Computed values

formula; case; method; remark; electrons lost per unit area by the S (Bader analysis, negative if gained) [e/nm²]
7.9 S atoms per nm² between two CsCl-type RuAl(110) crystals; from bottom to top, no twist between close-packed directions; r²SCAN; an idealized interface; -6.4
fcc Rh(111)/S (3.6 atoms/nm²)/fcc Rh(111) interface; stacking from bottom to top, close-packed rows parallel, leads aligned; r²SCAN; an idealized interface; -1.2
the hcp Ru(0001) / 12.3 S atoms per nm² / hcp Ru(0001) junction; listed from the bottom up, close-packed rows parallel; r²SCAN; an idealized interface; -5.5